{"formula": "URu2Si2", "sg": "I4/mmm", "case": "(100) surface plane, 8.2 Å film", "xc": "LDA", "remark": "not the ground state", "density of states N(E) averaged over approximately E_F ± 0.2 eV [states/eV per atom]": 1.856, "degree of spin polarisation around E_F [%]": 58.93, "maximum site-projected spin moment [Bohr magnetons]": 1.660}
{"formula": "Ta2CN", "sg": "P-6m2", "xc": "LDA", "density of states N(E) averaged over approximately E_F ± 0.4 eV [states/eV per atom]": 0.500}
{"formula": "Tl2CuAsO4", "sg": "P21", "case": "Si substituting for As, 1 in 4", "xc": "GGA-PBEsol", "total spin moment m_s of the cell [Bohr magnetons]": 1, "maximum site-projected spin moment [Bohr magnetons]": 0.351}
{"formula": "Zr2WGe2", "sg": "P4/mbm", "case": "Nb substituting for Zr, 1 in 12", "xc": "r²SCAN", "unit cell dimension a [Å]": 6.805, "c [Å]": 3.805, "average distance from the dopant site to its 6 nearest neighbors [Å]": 2.746, "lattice volume change on a per-atom basis [%]": -0.816}
{"formula": "C54 titanium disilicide", "xc": "HSE03", "density of states N(E) averaged over approximately E_F ± 0.4 eV [states/eV per atom]": 0.294}
{"formula": "Zr4VCN4", "sg": "P1", "case": "neutral Vac_N (site 4 of 4), 30-atom cell, from the pure elements", "xc": "PET-OMat-S (machine-learned potential)", "formation energy E_f [eV]": 3.2}
{"formula": "Mg5ZnO6", "sg": "P-4m2", "case": "(110) surface plane, 11.9 Å film", "xc": "HSE06", "avg. NN distance r_NN [Å]": 1.914, "extent of the slab's atomic coordinates along the surface normal [Å]": 9.832, "shortest interatomic distance d_min [Å]": 1.819}
{"formula": "Nb4C5", "sg": "I4/m", "xc": "r²SCAN", "density of states N(E) averaged over approximately E_F ± 0.4 eV [states/eV per atom]": 0.374}
{"formula": "Cu3Ag3Al2", "sg": "Pmm2", "xc": "HSEsol", "calculated bandgap [eV]": 0.0}
{"formula": "Cs4CrTe4", "sg": "I-42m", "case": "(110) surface plane, 21.2 Å film", "xc": "HSE06", "remark": "doubtful: the step to a band edge, which was taken from another method's bands, may not hold here", "E_vac − E_CBM [eV]": 2.9}
{"formula": "TaMo3S6Se2", "sg": "P-6m2", "case": "As_S (site 3 of 3), 1 in 18", "xc": "r2SCAN+SOC", "density of states N(E) averaged over approximately E_F ± 0.4 eV [states/eV per atom]": 0.285}
{"formula": "LaTeO4F", "sg": "C2/m", "xc": "SG4", "electron effective mass m* [mₑ]": 0.98}
{"formula": "Mg2Cd3ZnTe6", "sg": "Cm", "case": "neutral V_Mg (site 2 of 2), 36-atom cell, from the pure elements", "xc": "MACE-MPA-0 (machine-learned potential)", "formation energy E_f [eV]": 2.1}
{"formula": "GeSi3C", "sg": "R-3m", "case": "neutral Si_C, 40-atom cell, from the pure elements", "xc": "GGA-PBEsol", "formation energy E_f [eV]": -1.9}
{"formula": "Au2Pd3Sn2", "sg": "C2/m", "case": "(001) surface plane, 13.0 Å film", "xc": "WC", "density of states N(E) averaged over approximately E_F ± 0.2 eV [states/eV per atom]": 0.393}
{"formula": "LaYO2Te", "sg": "I4mm", "xc": "SevenNet-l3i5 (machine-learned potential)", "atomic volume [Å³ per atom]": 21}